DFT (PBE) predicts that ordered BaZr0.5Ti0.5O3 (P4/mmm) ((100)-plane biaxial strain: +3%) has a length of lattice vector c of 4.285 Å, a ρ of 5.742 g/cm^3, a mean nearest-neighbour (NN) spacing of 2.221 Å, a shortest Ti–X distance (X in the first shell) of 2.011 Å, a longest Ti bond length in the first coordination shell of 2.142 Å and an out-of-plane strain normal to (100) of -1.734 %.